First-principles data

Crystal & Space group & Case & Theory & Remark & Result \\
\hline
Hf$_4$Ru$_5$Sn & P4/mmm & (101)-oriented surface, 9.5 Å film & HISS & - & density of states within about 0.2 eV of the Fermi level 0.231 states/eV per atom \\
CuInO3 & R3m & (11-20) surface, 5.1 Å film & DFT-PBEsol & - & ionization energy 5.76 eV \\
TaWS$_3$Se & - & neutral sulfur vacancy ($\mathrm{V_{S}}$) (site 1 of 3) in a sheet, 36-atom cell, from the pure elements & DFT-r2SCAN & - & defect formation energy 3.65 eV \\
BaTiS4 & C2/c & (001) surface, 13.9 Å film & DFT-r2SCAN & - & ionization energy 5.44 eV \\
SnSe & P21/m & sheet, 2 layers & HISS & doubtful: the cells may differ in a second way, such as a distortion that only some of them made, so their differences needn't come from the stated change & mean electron mass 0.18 m_e \\
BaTiO$_3$ & C222$_1$ & bismuth at the barium position ($\mathrm{Bi_{Ba}}$) (site 1 of 2), 1 in 6 & DFT-PBEsol & - & lattice constant a 5.713 Å; lattice constant b 9.850 Å; lattice constant c 13.88 Å; change in volume per atom -0.034 % \\
TiMo$_2$S$_5$Se & - & arsenic at the sulfur position ($\mathrm{As_{S}}$) (site 1 of 5) in a sheet, 1 in 15 & DFT-PBEsol & doubtful & work function 5.86 eV \\
NaCuBrI & P3m1 & (11-20) surface, 8.7 Å film & DFT-HSE06 & - & theoretical smallest direct gap 3.374 eV \\
Y4NbN5 & I4 & (110) surface, 10.6 Å film & DFT-HSE06 & - & work function 2.18 eV \\
In$_2$GaAs$_2$Sb & P-3m1 & (10-10)-oriented surface, 3.4 Å film & v2-sregTM & - & density of states within about 0.2 eV of the Fermi level 0.615 states/eV per atom \\
CaRuPtSi$_2$ & I-4m2 & neutral ruthenium-on-platinum antisite defect ($\mathrm{Ru_{Pt}}$), 25-atom cell, from the pure elements & DFT-HSE06 & doubtful: it includes the strain energy of another functional's geometry & defect formation energy 0.61 eV \\
Mg$_2$Cd$_2$Se$_3$Te & R3m & (11-20)-oriented surface, 10.8 Å film & DFT-HSE06 & - & theoretical band gap 2.30 eV \\
La$_2$Zn$_4$Ga$_3$Sn & P-4m2 & - & DFT-HSE06 & - & density of states within about 0.4 eV of the Fermi level 0.227 states/eV per atom \\
Cs$_2$Te$_3$ & Immm & (100)-oriented surface, 4.4 Å film & DFT-r2SCAN & - & surface energy 0.11 J/m2 \\
RbMgCrBr$_6$ & P312 & - & r2SCAN+rVV10 & doubtful: it includes the strain energy of another functional's geometry & energy of formation -1.68 eV/atom \\
HfTi$_2$Al$_4$ & I4/mmm & (101)-oriented surface, 16.6 Å film & DFT (LDA) & doubtful: it includes the strain energy of another functional's geometry & surface energy 1.95 J/m2 \\
IrGe & Pnma & (100)-oriented surface, 11.1 Å film & HISS+SOC & - & work function 4.95 eV \\
SrMgAu$_2$Ge$_2$ & P-3m1 & (11-20)-oriented surface, 8.9 Å film & DFT-r2SCAN & - & work function 3.87 eV \\
In$_3$Ga$_5$N$_8$ & Cm & neutral nitrogen vacancy ($\mathrm{V_{N}}$) (site 4 of 6), 32-atom cell, from the pure elements & DFT-HSE06 & doubtful: it includes the strain energy of another functional's geometry & defect formation energy 2.79 eV \\
Sn$_2$GeSi & Cm & neutral oxygen interstitial defect ($\mathrm{O_{i}}$), 24-atom cell, from the pure elements & DFT (LDA) & doubtful: it includes the strain energy of another functional's geometry & defect formation energy -2.55 eV \\
Li$_2$In$_2$SiS$_6$ & Cc & neutral sulfur vacancy ($\mathrm{V_{S}}$) (site 6 of 6), 44-atom cell, from the pure elements & SevenNet-0 (machine-learned potential) & - & defect formation energy 2.03 eV \\
Rh3Al4 & R-3m & (0001) surface, 13.4 Å film & vdW-DF3-opt1 & doubtful: it includes the strain energy of another functional's geometry & surface energy 1.68 J/m2 \\
V6IrAu & Pm-3 & - & DFT-HSE06 & - & Poisson's ratio (Hill average) 0.290; longitudinal speed of sound in a polycrystal 6.048 km/s; transverse speed of sound in a polycrystal 3.289 km/s; elastic Debye temperature 457.6 K \\
Na$_5$LiO$_6$ & R32 & - & DFT-PBEsol & - & energy of formation -1.04 eV/atom \\
Cd$_2$HgZn$_3$Te$_6$ & P31m & - & WC & doubtful: it includes the strain energy of another functional's geometry & energy of mixing from CdZnTe2 and HgZnTe2 in the P3m1 structure 0.388 meV/atom \\
AgGaTe$_2$ & R3m & neutral tellurium vacancy ($\mathrm{V_{Te}}$) (next to 1 Ag and 3 Ga), 28-atom cell & MVS & - & density of states within about 0.4 eV of the Fermi level 0.412 states/eV per atom \\
TiNb2Ru6Al3 & I4/mmm & neutral Ru-on-Nb antisite, 24-atom cell & DFT-HSE06 & - & density of states within about 0.4 eV of the Fermi level 0.357 states/eV per atom \\
Ta$_2$MoGa & P4/mmm & tin at the gallium position ($\mathrm{Sn_{Ga}}$), 1 in 8 & DFT-HSE06 & - & density of states within about 0.4 eV of the Fermi level 0.408 states/eV per atom \\
TiIr2Ga & I4/mmm & (100) surface, 4.1 Å film & DFT-PBEsol & - & surface energy 2.54 J/m2 \\
Ni$_2$AuSn & I4/mmm & - & DFT-PBEsol & without LO-TO splitting & top optical phonon 220 cm-1 \\
ZrNi2Si2 & I4/mmm & Sn substituting for Ni, 1 in 10 & PET-OMat-S (machine-learned potential) & - & substitution energy 2.99 eV \\
Ti$_2$Cu$_3$Ga & P2/m & - & optB86b-vdW & - & density of states within about 0.4 eV of the Fermi level 0.939 states/eV per atom; spin polarisation near the Fermi level 7.02 %; largest spin moment on one atom 0.706 μB \\